Computed values

Crystal & Symmetry & System & Method & Remark & Result & experiment \\
\hline
α-GeSe & Pnma & - & GLLB-SC & - & calculated energy band gap 1.57 eV & band gap 1.16 eV (orthorhombic) \\
ordered Ga$_{0.5}$Al$_{0.5}$N & No. 156 & -3% biaxial strain in the (0001) plane & revPBE+D3(BJ) & - & m$_{e}$* 0.26 m0 & - \\
AuAlC$_{2}$O$_{6}$ & No. 148 & - & BLYP & doubtful & harmonic mean of the directional hole effective masses 3.237 m0 & - \\
ordered MoSe$_{1.75}$S$_{0.25}$ & - & 2D sheet & DFT (PBE) & doubtful & electron affinity 3.85 eV & - \\
ordered CdScIn$_{0.5}$Ga$_{0.5}$O$_{4}$ & No. 12 & - & HSEsol & - & calculated lowest direct band-gap energy E$_{dir}$ 3.295 eV & - \\
AsScSeTe$_{2}$ & No. 160 & - & PBE+D3(BJ) & - & E$_{f}$ -0.73 eV per atom & - \\
CsTeSeO6 & Imma & - & SevenNet-l3i5 (machine-learned potential) & - & isotropic shear modulus μ (Hill approximation) 69.39 GPa; Hill Young's modulus E$_{H}$ 169.5 GPa & - \\
RuIrCo & No. 44 & -2.4% uniaxial strain along [001] & optB88-vdW & - & net magnetic moment μ 0.19 μB per atom & - \\